LaLuFe2O6 in #155 | LAK | theoretical VBM–CBM gap 0.4 eV
NaHgBiF6 in P3 | evGW@r2SCAN | theoretical VBM–CBM gap 6.5 eV
SnCd5S2Te4 in #8 | HSE06 | theoretical VBM–CBM gap 0.0 eV
Ca3NBi in #194 | OFR2 | theoretical VBM–CBM gap 0.5 eV
ordered Hf0.5Zr0.5Cl2 in #6 | TPSSh | theoretical VBM–CBM gap 1.4 eV
YScIn2N4 in #12, +1.2% isotropic strain within the (001) plane | HSE06 | theoretical VBM–CBM gap 2.8 eV
ScAgTe2 in #164 | PBE0 | theoretical VBM–CBM gap 1.5 eV
AlRhPdZn in #216 | PBEsol | theoretical VBM–CBM gap 0.0 eV